DFT results

crystal & space group & system & theory & remark & wavenumber of the lowest-lying optical phonon at the Brillouin zone centre (negative if imaginary) [cm⁻¹] \\
\hline
SnAs & R3m & on the lattice of BiAs & MACE-MPA-0 (machine-learned potential) & doubtful: it relaxed to a cell whose proportions differ from the given one's by over 8% & 141.8 \\